{"formula": "MgCdZnO3", "sg": "P3m1", "case": "+1% biaxial strain in the (11-20) plane", "xc": "r2SCAN meta-GGA", "electron effective mass [electron masses]": 0.23}
{"formula": "CsNbO₃ (cesium niobate)", "sg": "Amm2, No. 38", "xc": "AM05", "electron effective mass [electron masses]": 1.44}
{"formula": "Al₂ScGaO₆", "sg": "Imm2, No. 44", "xc": "DFT (PBEsol)", "electron effective mass [electron masses]": 0.50}
{"formula": "SnSi₅", "sg": "Imm2, No. 44", "xc": "DFT-LDA", "remark": "doubtful: the gap is so narrow that the bands may be inverted", "electron effective mass [electron masses]": 0.26}